HSE06 hybrid DFT gives a (110) slab of Au2Cs3Br (P4/mmm, no. 123) (8.9-Å-thick slab) a mean distance to the nearest neighbour of 3.734 Å, a distance between the film's outermost nuclei of 6.138 Å and a shortest distance between two atoms of 3.709 Å.

r2SCAN meta-GGA gives the (110) surface of Sc3Te2Se2 (C2/m) (11.1 Å film) a mean distance to the nearest neighbour of 2.697 Å, a distance between the film's outermost nuclei of 10.22 Å and a shortest distance between two atoms of 2.599 Å.

DFT (PBEsol) gives a film with its surfaces parallel to the (100) planes of PdK2S2 (~9 Å thick, outermost K replaced by Rb) a mean distance to the nearest neighbour of 2.597 Å, a height between the outermost atoms of 7.905 Å and a distance from a replaced site to the nearest atom of the rest of the film of 3.127 Å.

DFT (PBEsol) gives a film with its surfaces parallel to the (110) planes of Mo2Ti (~11 Å thick, outermost Ti replaced by Al) a mean distance to the nearest neighbour of 2.605 Å, a height between the outermost atoms of 8.729 Å and a distance from a replaced site to the nearest atom of the rest of the film of 2.719 Å.

DFT (PBEsol) gives a film with its surfaces parallel to the (10-10) planes of PdCo (~9 Å thick ({211} of the parent cubic lattice), outermost Pd replaced by Ir) a mean distance to the nearest neighbour of 2.465 Å, a height between the outermost atoms of 8.153 Å and a distance from a replaced site to the nearest atom of the rest of the film of 2.477 Å.

r2SCAN meta-GGA gives the (100) surface of Hf2Zn (I4/mmm) (6.4 Å film) a mean distance to the nearest neighbour of 2.852 Å, a distance between the film's outermost nuclei of 4.712 Å and a shortest distance between two atoms of 2.835 Å.

r2SCAN meta-GGA predicts that the (0001) surface of Ba6Sr8Ca (R-3) (8.5 Å film) has a mean distance to the nearest neighbour of 4.097 Å, a distance between the film's outermost nuclei of 6.812 Å and a shortest distance between two atoms of 4.033 Å.

HSE06 hybrid DFT gives a (100) slab of CdK2GeSe4 (I-4, no. 82) (7.5-Å-thick slab) a mean distance to the nearest neighbour of 2.614 Å, a distance between the film's outermost nuclei of 6.273 Å and a shortest distance between two atoms of 2.274 Å.

r2SCAN meta-GGA predicts that a (010) slab of CuGe2P3 (Cc, no. 9) (5.7-Å-thick slab) has a mean distance to the nearest neighbour of 2.257 Å, a distance between the film's outermost nuclei of 4.155 Å and a shortest distance between two atoms of 2.205 Å.

r2SCAN meta-GGA predicts that a (010) slab of Pt2MgSi2 (C2/m, no. 12) (13.7-Å-thick slab) has a mean distance to the nearest neighbour of 2.452 Å, a distance between the film's outermost nuclei of 12.73 Å and a shortest distance between two atoms of 2.316 Å.

r2SCAN meta-GGA predicts that a (11-20) slab of AlTa2C (R3m, no. 160) (4.6-Å-thick slab) has a mean distance to the nearest neighbour of 2.249 Å, a distance between the film's outermost nuclei of 3.059 Å and a shortest distance between two atoms of 2.022 Å.

r2SCAN meta-GGA gives a (110) slab of Nb3ZrC2N2 (P4/mmm, no. 123) (8.9-Å-thick slab) a mean distance to the nearest neighbour of 2.155 Å, a distance between the film's outermost nuclei of 6.914 Å and a shortest distance between two atoms of 2.058 Å.

HSE06 hybrid DFT gives a (100) slab of ordered Mg0.2Zn0.8Se (I-4, no. 82) (18.0-Å-thick slab) a mean distance to the nearest neighbour of 2.417 Å, a distance between the film's outermost nuclei of 17.92 Å and a shortest distance between two atoms of 2.257 Å.

r2SCAN meta-GGA gives a (11-20) slab of BiZnFr (P-6m2, no. 187) (9.4-Å-thick slab) a mean distance to the nearest neighbour of 3.021 Å, a distance between the film's outermost nuclei of 7.751 Å and a shortest distance between two atoms of 2.570 Å.

r2SCAN meta-GGA predicts that a (110) slab of AlPt2Hf2Sb (I-42d, no. 122) (6.6-Å-thick slab) has a mean distance to the nearest neighbour of 2.602 Å, a distance between the film's outermost nuclei of 4.832 Å and a shortest distance between two atoms of 2.521 Å.

r2SCAN meta-GGA gives a (100) slab of Zr3SiN (Cmcm, no. 63) (5.1-Å-thick slab) a mean distance to the nearest neighbour of 2.305 Å, a distance between the film's outermost nuclei of 3.829 Å and a shortest distance between two atoms of 2.184 Å.